Crystal, Symmetry, Method, Width of the photon-energy range with hyperbolic dispersion [eV], Mean imaginary part of the interband dielectric function from 800 to 2500 nm
As3 Cu1 Pd4 Y2, "P-4m2, tetragonal", r2SCAN meta-GGA, 0.00, 32
Al1 As2 Ni7 Te2, "I4/mmm, tetragonal", r2SCAN meta-GGA, 0.13, 49
Mg3Ag4Al, R-3m, r2SCAN meta-GGA, 0.00, 12
In5 Te1, "Cm, monoclinic", r2SCAN meta-GGA, 0.00, 63
Cu2 La1 Y1, "Amm2, orthorhombic", r2SCAN meta-GGA, 0.00, 45
Co1 Mg2 Sc1, "P4mm, tetragonal", r2SCAN meta-GGA, 0.00, 35
Bi2 Cu2 In1 O4 Se2, "I4/mmm, tetragonal", r²SCAN+rVV10, 0.44, 4.8
Mn1 Ni1 P4, "P2/m, monoclinic", r2SCAN meta-GGA, 0.32, 11
Ni2 Y2 Zn1, "Immm, orthorhombic", r2SCAN meta-GGA, 0.00, 36
Ag5 Al4 Ba2 Ga1, "Amm2, orthorhombic", r2SCAN meta-GGA, 0.00, 34
Zr4IrGa, I422, r2SCAN meta-GGA, 0.00, 63
Ca1 Mg2 Rh1, "Cmcm, orthorhombic", r2SCAN meta-GGA, 0.00, 37
Ba6Au5Sn, Immm, r2SCAN meta-GGA, 0.00, 27
Hf2 Mg1 N4 Ti1, "Imma, orthorhombic", r2SCAN meta-GGA, 0.00, 8.5
YAg3Ga3, P21/m, r2SCAN meta-GGA, 0.00, 51
Ag1 Au3 Y2, "P-3m1, trigonal", r2SCAN meta-GGA, 0.00, 43
Ca2 In2 Sr1 Zn2, "R-3m, rhombohedral", r2SCAN meta-GGA, 0.00, 19
Al2 Ga1 Y3, "P-3m1, trigonal", r2SCAN meta-GGA, 0.00, 21
Ru1 Si2 Ti1 Y2, "P-4m2, tetragonal", r2SCAN meta-GGA, 0.00, 29
Ag4 Mg5, "P63/mcm, hexagonal", r2SCAN meta-GGA, 0.00, 57
Mg5Au2Ga5, C2/m, r2SCAN meta-GGA, 0.00, 44
Ag2 Mg8 Pd1, "C2/m, monoclinic", r2SCAN meta-GGA, 0.00, 37
Ge1 La3 Zn2, "P-3m1, trigonal", r2SCAN meta-GGA, 0.00, 33
Au7 Sb3, "Immm, orthorhombic", r2SCAN meta-GGA, 0.00, 64